{"formula": "monoclinic Ga₅InP₂As₄", "sg": "Cm", "case": "neutral Ga antisite on the As site (site 2 of 4), 36-atom supercell", "xc": "TPSSh", "remark": "doubtful", "total spin moment per cell [Bohr magnetons]": 0.000}